Na3Pm2BiSe6 (C2/m) by r2SCAN+rVV10 -> effective hole mass along a direction 12° from the a axis 1.0 m₀, hole effective mass along the b axis 1.4 m₀, m_h at 12° to the (001) plane normal 4.3 m₀